Simulation summary

bimolecular gas-phase abstraction step Br + Hf(CH3O)4 → Hf(CH3O)3(HCHO) + HBr / ωB97X-D3(BJ) / entropy change of the reaction at 298 K and 1 bar: 61.0 J/(mol K) / ΔZPE of reaction: -22.4 kJ/mol
gas-phase ligand exchange SiH2I2 + SiH2I2 → SiHI3 + SiH3I / ωB97X-D3(BJ) / entropy change of the reaction at 298 K and 1 bar: -10.4 J/(mol K) / ΔZPE of reaction: -1.7 kJ/mol
protolytic elimination of HCl from Rh(CH3O)Cl2 + CH3OH to form Rh(CH3O)2Cl in the gas phase / ωB97X-D3(BJ) / entropy change of the reaction at 298 K and 1 bar: -26.2 J/(mol K) / ΔZPE of reaction: -9.5 kJ/mol
protolytic elimination of CH4 from Al(CH3)2Cl + H2O2 to form Al(CH3)(OOH)Cl in the gas phase / ωB97X-D3(BJ) / entropy change of the reaction at 298 K and 1 bar: -36.4 J/(mol K) / ΔZPE of reaction: 2.5 kJ/mol
gas-phase ligand exchange Rh(EtCp)(CO)2 + AlCl3 → RhCl(CO)2 + Al(EtCp)Cl2 / ωB97X-D3(BJ) / entropy change of the reaction at 298 K and 1 bar: 19.6 J/(mol K) / ΔZPE of reaction: -0.1 kJ/mol
the gas-phase ligand exchange SiH3N(CH3)2 + SnCl4 → SiH2ClN(CH3)2 + SnHCl3 / ωB97X-D3(BJ) / entropy change of the reaction at 298 K and 1 bar: 6.2 J/(mol K) / ΔZPE of reaction: 1.1 kJ/mol
exchange reaction SnH2Cl2(g) + AlH3(g) → SnH3Cl(g) + AlH2Cl(g) / ωB97X-D3(BJ) / entropy change of the reaction at 298 K and 1 bar: 8.2 J/(mol K) / ΔZPE of reaction: 3.4 kJ/mol
gas-phase ligand exchange Sc(Me-amd)3 + BH3 → ScH(Me-amd)2 + BH2N(C(CH3)(NCH3))(CH3), Me-amd: N,N'-dimethylacetamidinate / ωB97X-D3(BJ) / entropy change of the reaction at 298 K and 1 bar: 37.5 J/(mol K) / ΔZPE of reaction: 5.4 kJ/mol
the gas-phase protolysis IrF6 + PH3 → Ir(PH2)F5 + HF / ωB97X-D3(BJ) (remark: spin-contaminated; a ground state's spin is unsure; a species has a lower, rearranged form) / entropy change of the reaction at 298 K and 1 bar: 27.7 J/(mol K) / ΔZPE of reaction: -2.1 kJ/mol
the gas-phase ligand exchange MoF6 + SiH3N(CH3)2 → Mo(N(CH3)2)F5 + SiH3F / ωB97X-D3(BJ) / entropy change of the reaction at 298 K and 1 bar: 12.1 J/(mol K)
the gas-phase reaction In(NMe2)3 + H2S → In(NMe2)2(SH) + HNMe2 / PBE0-D3(BJ) (remark: not checked against measurements) / entropy change of the reaction at 298 K and 1 bar: 41 J/(mol K)
reaction of RuOF4 with SiHCl3 to form RuO(SiCl3)F3 and HF in the gas phase / ωB97X-D3(BJ) (remark: a species has a lower, rearranged form) / entropy change of the reaction at 298 K and 1 bar: -9.1 J/(mol K) / ΔZPE of reaction: -3.4 kJ/mol
gas-phase protolysis MoHCp2(OH) + H2O → MoCp2(OH)2 + H2 / ωB97X-D3(BJ) / entropy change of the reaction at 298 K and 1 bar: -30.0 J/(mol K) / ΔZPE of reaction: -11.7 kJ/mol
gas-phase protolysis Ni(EtCp)2 + CH3OH → Ni(CH3O)(EtCp) + EtCpH, EtCpH: 1-ethylcyclopentadiene / ωB97X-D3(BJ) / entropy change of the reaction at 298 K and 1 bar: 36.9 J/(mol K) / ΔZPE of reaction: -1.2 kJ/mol
IrH(PF3)3 + SiH4 → IrH2(SiH3)(PF3)3 (gas phase, oxidative addition) / ωB97X-D3(BJ) / entropy change of the reaction at 298 K and 1 bar: -160.9 J/(mol K) / ΔZPE of reaction: 11.0 kJ/mol
protolytic elimination of HF from IrF6 + H2O2 to form Ir(OOH)F5 in the gas phase / ωB97X-D3(BJ) (remark: spin-contaminated) / entropy change of the reaction at 298 K and 1 bar: -8.3 J/(mol K) / ΔZPE of reaction: -7.6 kJ/mol
gas-phase addition of HF to MoOCl4 to form Mo(OH)Cl4F / ωB97X-D3(BJ) / entropy change of the reaction at 298 K and 1 bar: -129.0 J/(mol K) / ΔZPE of reaction: 7.8 kJ/mol
exchange reaction MoO2I2(g) + Al(C2H5)3(g) → MoO2(C2H5)I(g) + Al(C2H5)2I(g) / ωB97X-D3(BJ) / entropy change of the reaction at 298 K and 1 bar: 11.6 J/(mol K) / ΔZPE of reaction: 1.9 kJ/mol
gas-phase abstraction Ti(CH3)2Cp2 + CH3 → Ti(CH2)(CH3)Cp2 + CH4 / ωB97X-D3(BJ) / entropy change of the reaction at 298 K and 1 bar: -1.2 J/(mol K) / ΔZPE of reaction: 5.8 kJ/mol
the gas-phase ligand exchange IrF6 + Al(N(CH3)2)3 → Ir(N(CH3)2)F5 + Al(N(CH3)2)2F / ωB97X-D3(BJ) (remark: spin-contaminated) / entropy change of the reaction at 298 K and 1 bar: 36.4 J/(mol K) / ΔZPE of reaction: -4.2 kJ/mol